Computed values

cubic NZr (Fm-3m, no. 225), (001)[100] shear loading, all other σ_ij = 0 by r2SCAN → shortest Zr–N bond length at peak stress among bonds present in the unstrained crystal 2.24 Å, longest Zr-N distance at maximum stress among pairs that are neighbours in the undeformed lattice 2.53 Å